Compound & Case & Theory & Remark & Smallest eigenvalue of the static dielectric tensor & Intermediate principal value of the static permittivity tensor & Static relative permittivity ε$_r$ (maximum principal value) \\
\hline
perovskite SrTiO3 with 6 La for Sr and 6 Al for Ti in 8 formula units & one quasi-random cell, stress-free, space group Ama2, pseudocubic axes a ≤ b ≤ c, single domain at 0 K and fixed strain & DFT (LDA) & the same calculation in r2SCAN+rVV10 missed its lab check; omits the quantum motion that keeps real SrTiO3 non-polar & 27.1 & 28.5 & 33.4 \\
perovskite compound SrSnO$_3$ & monodomain Pnma phase, (001) film biaxially strained by 0%, pseudocubic setting with a ≤ b, fixed-strain response at 0 K & DFT (LDA) & not checked against measurements & 14.9 & 16.4 & 17.0 \\
Sr$_2$TiO$_4$ in the Ruddlesden-Popper structure with lanthanum on strontium sites and aluminum on titanium sites (1 La and 1 Al in 4 formula units) & lowest arrangement found, stress-free, space group Pmm2, the ideal Ruddlesden-Popper cell's axes a ≤ b, single domain at 0 K and fixed strain & DFT-PBEsol & the same calculation in r2SCAN+rVV10 missed its lab check; a very soft mode makes the permittivity uncertain along one axis & 20.7 & 77.0 & 87.3 \\
perovskite SmAlO3 & stress-free, space group Pnma, pseudocubic axes a ≤ b ≤ c, single domain at 0 K and fixed strain & DFT-PBEsol & - & 18.1 & 18.8 & 20.5 \\
perovskite-phase SrTiO$_3$ with Ba occupying 1 of the Sr sites in 4 formula units & (001) film at +3% biaxial strain, space group Pm, pseudocubic axes a ≤ b, single domain at 0 K and fixed strain & DFT-PBEsol & the same calculation in r2SCAN+rVV10 missed its lab check; for one orientation of the dopants; the cell is polar, so this may be a frozen ferroelectric's response; omits the quantum motion that keeps real SrTiO3 non-polar & 27.5 & 58.2 & 68.1 \\
TiO$_2$ in the rutile structure & (101) film at +1% biaxial strain, space group P1, the ideal rutile cell's axes, single domain at 0 K and fixed strain & r2SCAN+rVV10 with PBEsol's Born charges and ε∞ & this method missed its lab check; its symmetry isn't settled; undoped rutile TiO2 comes out much too soft & 223 & 265 & 550 \\
perovskite compound PbTiO$_3$ & epitaxial (001) film at -1% misfit strain, P4mm symmetry, a$_{pc}$ ≤ b$_{pc}$, single-domain state at 0 K, strain held fixed & r2SCAN+rVV10 with PBEsol's Born charges and ε∞ & this method missed its lab check; functionals disagree over twofold along one direction; functionals give different space groups; the cell is polar, so this may be a frozen ferroelectric's response & 29.8 & 410 & 410 \\
anatase TiO2 with 1 Y for Ti and 1 Cl for O in 8 formula units & lowest arrangement found, stress-free, space group Cm, the ideal anatase cell's axes a ≤ b, single domain at 0 K and fixed strain & r2SCAN+rVV10 with PBEsol's Born charges and ε∞ & this method missed its lab check; a very soft mode makes the permittivity uncertain along one axis; functionals disagree over twofold along one direction; functionals give different space groups; the cell is polar, so this may be a frozen ferroelectric's response & 23.8 & 43.7 & 210 \\
TiO$_2$ in the rutile structure with Ti partially replaced by Ga and Ta (2 and 2, respectively, in 8 formula units) & lowest-energy configuration found, relaxed at zero stress, space group Imm2, ideal rutile axes a ≤ b, single domain, clamped, 0 K & DFT (LDA) & the same calculation in r2SCAN+rVV10 missed its lab check; functionals disagree on whether it's polar; the cell is polar, so this may be a frozen ferroelectric's response; undoped rutile TiO2 comes out much too soft & 63.1 & 64.5 & 193 \\
perovskite SrTiO3 with 1 Zr for Ti in 4 formula units & (111) film at 0% biaxial strain, space group P1, pseudocubic axes a ≤ b ≤ c, single domain at 0 K and fixed strain & DFT-PBEsol & the same calculation in r2SCAN+rVV10 missed its lab check; for one orientation of the dopants; the cell is polar, so this may be a frozen ferroelectric's response; omits the quantum motion that keeps real SrTiO3 non-polar & 50.7 & 86.4 & 108 \\
rs-MgO (16-f.u. supercell, 1 Mg replaced with Be) & (111) film clamped to the lattice of VN, space group Cm, pseudocubic axes a ≤ b ≤ c, single domain at 0 K and fixed strain & r2SCAN+rVV10 with PBEsol's Born charges and ε∞ & this method missed its lab check; r2SCAN+rVV10 misses the rise in permittivity seen in real (Be,Mg)O films & 8.94 & 9.10 & 9.91 \\
anatase TiO2 with 2 Zn for Ti and 2 O vacancies in 8 formula units & lowest arrangement found, stress-free, space group P21, the ideal anatase cell's axes a ≤ b, single domain at 0 K and fixed strain & r2SCAN+rVV10 with PBEsol's Born charges and ε∞ & this method missed its lab check; the anatase cell is probably only metastable; the anatase cell is partly reconstructed & 15.1 & 19.6 & 24.0 \\
perovskite compound BaZrO$_3$ & (111)-oriented film under 0% biaxial strain, space group C2/c, pseudocubic axes with a ≤ b ≤ c, single domain, 0 K, constant strain & DFT (LDA) & not checked against measurements; its symmetry isn't settled & 46.1 & 50.2 & 50.8 \\
zinc- and antimony-doped TiO$_2$ anatase (1 Zn and 2 Sb in place of titanium in 8 formula units) & lowest-energy config. found, stress = 0, SG P2, ideal anatase axes, a ≤ b, single domain, const. strain, T = 0 K & DFT (LDA) & the same calculation in r2SCAN+rVV10 missed its lab check & 18.8 & 25.1 & 30.2 \\
rutile TiO$_2$:Be (1 Be_Ti + 1 Be_i per 16 f.u.) & lowest arrangement found, stress-free, space group C2/m, the ideal rutile cell's axes a ≤ b, single domain at 0 K and fixed strain & DFT-PBEsol & the same calculation in r2SCAN+rVV10 missed its lab check; the rutile cell is partly reconstructed; the rutile cell can't hold a distortion that may lower it; undoped rutile TiO2 comes out much too soft & 87.4 & 182 & 366 \\
a (001) superlattice of rutile TiO2 and GeO2 & 3 and 1 cation planes in turn, stress-free, space group Amm2, the ideal rutile cell's axes a ≤ b, single domain at 0 K and fixed strain & DFT (LDA) & the same calculation in r2SCAN+rVV10 missed its lab check; the cell is polar, so this may be a frozen ferroelectric's response; undoped rutile TiO2 comes out much too soft & 48.1 & 66.4 & 105 \\